First-principles data

According to DFT-HSE06, the (100) Cs3AuGe4 surface [Pmmn] (thickness t = 10.7 Å) has an ionisation energy of 2.66 eV. At the vdW-DF-C09 level, the (110) CsCl-type CsH surface (thickness t = 13.1 Å) shows an ionisation energy of 2.56 eV. At the DFT-PBEsol level, the (110) Y3Cu4Si2 surface [C2/m] (thickness t = 7.6 Å) shows a computed E_gap of 0.00 eV. According to DFT-PBEsol, the (001) RbAuCdS2 surface [Pcca] (thickness t = 7.0 Å) has an ionisation energy of 4.74 eV. At the optB88-vdW level, a sheet of TaPtSe2Te2 [Pm] (2 layers) (remark: doubtful: the average over energy may be far from the value at the Fermi level itself, and can even change the other way) shows a DOS near EF (about ±0.2 eV) of 0.576 states/eV per atom. At the N12 level, W_{Hf} (site 2 of 2) in Hf4SnAsN2 [P-6m2] (1/16 substitution) shows a DOS near EF (about ±0.4 eV) of 0.384 states/eV per atom. According to r²SCAN+D3(BJ), a 2D sheet of SnWMoS6 [Cm] (2L) has a conduction band minimum below the vacuum level of 5.14 eV. At the DFT-HSE06 level, the (001) Ta2TiO6 surface [P42/mnm] (thickness t = 13.3 Å) shows a DOS near EF (about ±0.2 eV) of 0.112 states/eV per atom, a DOS spin polarization near EF of 100 % and a highest spin magnetic moment among all atomic sites of 0.749 μB. At the r²SCANh level, Ca4GeTe5 [I4] shows an absorption edge at α = 10 μm⁻¹ of 2.803 eV, a reflectance at 589 nm of 25.21 %, an optical constant n at 589 nm of 3.017, a k (589 nm) of 0.000, an optical constant n at 193 nm of 1.874 and a k (193 nm) of 2.094. According to PET-OMat-S (machine-learned potential), Zr3NbCo8 [R3m] has a GH of 81.08 GPa, an aggregate Young's modulus Y (VRH) of 210.2 GPa, a C11 of 287.4 GPa, a C12 of 120.1 GPa, a C13 of 111.2 GPa and a C33 of 290.9 GPa. According to DFT-PBEsol, the (001) surface of Ti5Co6Zn [Immm] (12.4 Å film) has a γ_surf of 2.25 J m⁻². According to HISS, the (11-20) CoCu3Al6 surface [P3m1] (thickness t = 4.1 Å) has a work function φ of 4.61 eV. According to SOGGA, V_{Pd}^× (next to 4 La and 8 Pd) in LaPd6Te2 [Cm] (36-atom supercell, referenced to the pure elements) (remark: doubtful: it includes the strain energy of another functional's geometry) has a formation enthalpy of 1.51 eV. According to MACE-MPA-0 (machine-learned potential), MnAg8Cu2 [C2/m] has a formation energy per atom of 0.10 eV/atom. At the rVV10 level, a 2D sheet of V2Pt3S3Se7 [Cm] (1-layer-thick film) shows a formation energy per atom of -0.37 eV/atom. At the DFT (LDA) level, As_{Se} (site 1 of 2) in Ag2Ga2Se3Po [C2] (1/12 substitution) (remark: doubtful) shows a net spin magnetisation per cell of 0.196 μB and a highest spin magnetic moment among all atomic sites of 0.070 μB.